First-principles data

formula & case & functional & remark & result \\
\hline
reaction Ru(EtCp)2* → Ru(cyclo[C(CHCH3)CHCHCHCH])(EtCp)* + H* on Ru(0001) precovered with 5.0 H per nm² & in-plane cell area 1.59 nm² & rev-vdW-DF2 & the search may have missed a lower arrangement of the layer & d$_{TS}$(C-H), breaking bond 1.45 Å; absolute value of the transition-state imaginary frequency, frozen slab 857 1/cm; q$_{Bader}$(ads) at the TS -0.04 e; zero-point energy correction to the forward activation energy -0.15 eV \\
the reaction CH3CH2O* → CH3CHO* + H* on Cu(111) & - & rev-vdW-DF2 & - & d$_{TS}$(C-H), breaking bond 1.73 Å; absolute value of the transition-state imaginary frequency, frozen slab 677 1/cm; q$_{Bader}$(ads) at the TS -0.48 e; zero-point energy correction to the forward activation energy -0.21 eV \\
conversion of adsorbed CH$_3$CH$_2$C(O)CHCHCHCH and adsorbed oxygen into adsorbed CH$_3$CHC(O)CHCHCHCH and adsorbed OH on Ir(111) & - & rev-vdW-DF2 & the barrier may be too low, as DFT didn't follow the whole path & d$_{TS}$(C-H), breaking bond 1.55 Å; forming H-O bond distance at the TS 1.13 Å; absolute value of the transition-state imaginary frequency, frozen slab 611 1/cm; q$_{Bader}$(ads) at the TS -1.21 e; zero-point energy correction to the forward activation energy -0.16 eV \\
the reaction C6H6* → cyclo[CCHCHCHCHCH]* + H* on Co(0001) & - & rev-vdW-DF2 & - & d$_{TS}$(C-H), breaking bond 1.76 Å; absolute value of the transition-state imaginary frequency, frozen slab 818 1/cm; q$_{Bader}$(ads) at the TS -0.64 e; zero-point energy correction to the forward activation energy -0.17 eV \\
elementary step CH$_2$N* → HCN* + H* on Si-terminated MoSi$_2$(10-11) (hexagonal phase) & - & rev-vdW-DF2 & - & d$_{TS}$(C-H), breaking bond 1.48 Å; absolute value of the transition-state imaginary frequency, frozen slab 776 1/cm; q$_{Bader}$(ads) at the TS -2.12 e; zero-point energy correction to the forward activation energy -0.15 eV \\
dissociation of adsorbed CHCHC into adsorbed CCHC and H on CN-precovered Rh(111) (2.0 CN per nm²) & in-plane cell area 1.01 nm² & rev-vdW-DF2 & - & d$_{TS}$(C-H), breaking bond 1.64 Å; absolute value of the transition-state imaginary frequency, frozen slab 809 1/cm; q$_{Bader}$(ads) at the TS -0.48 e; zero-point energy correction to the forward activation energy -0.14 eV \\
the reaction CH3CH2C* → CH3CHC* + H* on Al-terminated RuAl(100) & - & rev-vdW-DF2 & - & d$_{TS}$(C-H), breaking bond 1.80 Å; absolute value of the transition-state imaginary frequency, frozen slab 552 1/cm; q$_{Bader}$(ads) at the TS -2.00 e; zero-point energy correction to the forward activation energy -0.14 eV \\
reaction Mo(CH2CHCH2)Cp(CO)2* → Mo(CH2CHCH)Cp(CO)2* + H* on Mo(110) precovered with 1.1 (Cp) per nm² & in-plane cell area 1.75 nm² & rev-vdW-DF2 & - & d$_{TS}$(C-H), breaking bond 1.61 Å; absolute value of the transition-state imaginary frequency, frozen slab 982 1/cm; q$_{Bader}$(ads) at the TS -3.08 e; zero-point energy correction to the forward activation energy -0.14 eV \\
loss of one H atom from adsorbed CH$_2$CC to the surface, forming CHCC* and H*, on Si-terminated TaSi$_2$(10-12) & - & rev-vdW-DF2 & - & d$_{TS}$(C-H), breaking bond 1.64 Å; absolute value of the transition-state imaginary frequency, frozen slab 975 1/cm; q$_{Bader}$(ads) at the TS -2.99 e; zero-point energy correction to the forward activation energy -0.14 eV \\
the reaction NiCp2* + O* → Ni(cyclo[CCHCHCHCH])(Cp)* + OH* on Ni(111) & - & rev-vdW-DF2 & - & d$_{TS}$(C-H), breaking bond 1.48 Å; forming H-O bond distance at the TS 1.26 Å; absolute value of the transition-state imaginary frequency, frozen slab 1449 1/cm; q$_{Bader}$(ads) at the TS -0.95 e; zero-point energy correction to the forward activation energy -0.18 eV \\
decomposition of chemisorbed or physisorbed CH$_3$N(CH$_3$)CH$_2$CN(CH$_2$)CH$_3$ to surface-bound CH$_3$N(CH$_3$)CH$_2$CN(CH)CH$_3$ and H on Al/Co-terminated CoAl(110) & - & rev-vdW-DF2 & - & d$_{TS}$(C-H), breaking bond 1.59 Å; absolute value of the transition-state imaginary frequency, frozen slab 769 1/cm; q$_{Bader}$(ads) at the TS -0.97 e; zero-point energy correction to the forward activation energy -0.14 eV \\
decomposition of chemisorbed or physisorbed CH$_3$C(O)CHCCH to surface-bound CH$_2$C(O)CHCCH and H on Al/Ir-terminated IrAl(110) & - & rev-vdW-DF2 & - & d$_{TS}$(C-H), breaking bond 1.53 Å; absolute value of the transition-state imaginary frequency, frozen slab 614 1/cm; q$_{Bader}$(ads) at the TS -1.51 e; zero-point energy correction to the forward activation energy -0.19 eV \\
loss of one H atom from adsorbed CH$_3$CH(CH$_3$)CH$_3$ to the surface, forming CH$_3$CH(CH$_2$)CH$_3$* and H*, on Al-terminated Al$_3$Ta(110) & - & rev-vdW-DF2 & - & d$_{TS}$(C-H), breaking bond 1.67 Å; absolute value of the transition-state imaginary frequency, frozen slab 1195 1/cm; q$_{Bader}$(ads) at the TS -0.98 e; zero-point energy correction to the forward activation energy -0.18 eV \\
loss of one H atom from adsorbed CH$_2$CHNH$_2$ to the surface, forming CHCHNH$_2$* and H*, on Si-terminated NiSi$_2$(111) & - & rev-vdW-DF2 & - & d$_{TS}$(C-H), breaking bond 1.58 Å; absolute value of the transition-state imaginary frequency, frozen slab 842 1/cm; q$_{Bader}$(ads) at the TS -0.43 e; zero-point energy correction to the forward activation energy -0.23 eV \\
decomposition of chemisorbed or physisorbed CH$_3$CH$_2$CH$_2$CH$_2$ to surface-bound CH$_3$CH$_2$CH$_2$CH and H on Ni/Si-terminated NiSi(111) & - & rev-vdW-DF2 & the barrier may be too low, as DFT didn't follow the whole path & d$_{TS}$(C-H), breaking bond 1.87 Å; absolute value of the transition-state imaginary frequency, frozen slab 592 1/cm; q$_{Bader}$(ads) at the TS -0.94 e; zero-point energy correction to the forward activation energy -0.14 eV \\